monoclinic Zr₂VS₄Te₂ in Cm, two-dimensional crystal, 1 ML / r²SCAN+D3(BJ) / net spin moment 0.17 Bohr magnetons per atom